Calculated properties

With rigid-ion Morse (force field), we obtain for manganese metagermanate ilmenite (+1% uniaxial strain along [0001]) a strain energy per atom of 0.763 meV/atom and a uniaxial stress σ (positive in tension) of 2.313 GPa. Calculations on MnPd₂ (Pnma) (+0.5% uniaxial strain along [001]) with CHGNet 0.3.0 (machine-learned potential) (remark: doubtful: it relaxed to a cell whose proportions differ from the given one's by over 8%) yield a strain energy per atom of 0.058 meV/atom and a uniaxial stress σ (positive in tension) of 0.204 GPa. With MACE-MPA-0 (machine-learned potential), we obtain for As₃Cu₄Mn₄P (Amm2) (+1% biaxial strain in the (001) plane) (remark: not the ground state) a strain energy per atom of 0.636 meV/atom and an avg. in-plane stress (+ = tension) of 0.711 GPa. With CHGNet 0.3.0 (machine-learned potential), we obtain for MoN₄NbTaW (Pmm2) (+3% shear strain between [100] and [010]) a strain energy per atom of 1.894 meV/atom and a stress in shear of 1.796 GPa. With rigid-ion Morse (force field), we obtain for BaCaO₆Ti₂ (Imm2) (+2% biaxial strain in the (100) plane) (remark: doubtful) a strain energy per atom of 10.27 meV/atom and an avg. in-plane stress (+ = tension) of 6.561 GPa. Calculations on PbCd2SSe2 (P-3m1) (+1.2% biaxial strain in the (0001) plane) with DFT-PBE yield a strain energy per atom of 1.947 meV/atom and an avg. in-plane stress (+ = tension) of 1.047 GPa. With PET-OMat-S (machine-learned potential), we obtain for Cu₂GeMn₂Sb (Pmm2) (+2% biaxial strain in the (100) plane) a strain energy per atom of 4.413 meV/atom and an avg. in-plane stress (+ = tension) of 2.171 GPa. Calculations on tantalum pentoxide (Pmmn) (-0.5% biaxial strain in the (001) plane) with PET-OMAD-S (machine-learned potential) (remark: doubtful) yield a strain energy per atom of 1.171 meV/atom and an avg. in-plane stress (+ = tension) of -2.611 GPa. With r2SCAN+D3(BJ)-ATM, we obtain for SrCaTi2O6 (I-42m) (-1.2% biaxial strain in the (001) plane) a strain energy per atom of 3.492 meV/atom and an avg. in-plane stress (+ = tension) of -4.128 GPa. Calculations on PTaO4 (Cmmm) (+2% uniaxial strain along [010]) with DFT-PBEsol yield a strain energy per atom of 8.118 meV/atom and a uniaxial stress σ (positive in tension) of 13.61 GPa. Calculations on AlCr₄CuTe₈ (F-43m) (-2.4% uniaxial strain along [110]) with MACE-MPA-0 (machine-learned potential) yield a strain energy per atom of 2.371 meV/atom and a uniaxial stress σ (positive in tension) of -1.154 GPa. Calculations on BC₂N (P222₁) (-1% uniaxial strain along [001]) with DFT (LDA) yield a strain energy per atom of 1.770 meV/atom and a uniaxial stress σ (positive in tension) of -8.738 GPa. Calculations on Co₈GeSi₃ (Pm) (-3% uniaxial strain along [010], other dimensions held) with MACE-MPA-0 (machine-learned potential) yield a strain energy per atom of 11.50 meV/atom and a uniaxial stress σ (positive in tension) of -11.66 GPa. With PET-OMAD-S (machine-learned potential), we obtain for WMo2 (P-3m1) (+2.4% uniaxial strain along [0001], other dimensions held) a strain energy per atom of 10.32 meV/atom and a uniaxial stress σ (positive in tension) of 8.590 GPa. Calculations on KO₂Sc (R-3m) (-1.5% uniaxial strain along [1-100]) with DFT (LDA) yield a strain energy per atom of 2.031 meV/atom and a uniaxial stress σ (positive in tension) of -3.343 GPa. With DFT (LDA), we obtain for Li₂MoO₆Sn (R-3) (-4.5% biaxial strain in the (0001) plane) a strain energy per atom of 33.81 meV/atom and an avg. in-plane stress (+ = tension) of -12.08 GPa. With SevenNet-l3i5 (machine-learned potential), we obtain for InN₄Sc₂Y (I-4m2) (+1.5% biaxial strain in the (001) plane) a strain energy per atom of 5.329 meV/atom and an avg. in-plane stress (+ = tension) of 4.320 GPa. With PET-OMAD-S (machine-learned potential), we obtain for GeS₃SeSn (Ima2) (+3% biaxial strain in the (001) plane) a strain energy per atom of 10.16 meV/atom and an avg. in-plane stress (+ = tension) of 2.345 GPa. Calculations on Si₄TiV₂W (Pmm2) (-2.25% biaxial strain in the (100) plane) with MACE-MPA-0 (machine-learned potential) yield a strain energy per atom of 3.936 meV/atom and an avg. in-plane stress (+ = tension) of -1.195 GPa. Calculations on epsilon-molybdenum trioxide (+1% uniaxial strain along [010]) with rev-vdW-DF2 yield a strain energy per atom of 0.871 meV/atom and a uniaxial stress σ (positive in tension) of 2.279 GPa. Calculations on MgZn2-type Be₂Cr (-0.8% biaxial strain in the (10-10) plane) with MACE-MPA-0 (machine-learned potential) yield a strain energy per atom of 1.247 meV/atom and an avg. in-plane stress (+ = tension) of -2.844 GPa. With MACE-MPA-0 (machine-learned potential), we obtain for PZT 50/50 (Pmm2) (+0.75% biaxial strain in the (010) plane) (remark: doubtful: it relaxed to a cell whose proportions differ from the given one's by over 8%) a strain energy per atom of 0.593 meV/atom and an avg. in-plane stress (+ = tension) of 0.841 GPa. With PBE+D3(BJ), we obtain for ClNZn₂ (R3m) (-2% biaxial strain in the (0001) plane) a strain energy per atom of 9.014 meV/atom and an avg. in-plane stress (+ = tension) of -4.361 GPa. With PET-OMat-S+D3(BJ) (machine-learned potential), we obtain for ClHgI (P-4m2) (+3% shear strain between [100] and [001]) a strain energy per atom of 0.127 meV/atom and a stress in shear of 0.075 GPa.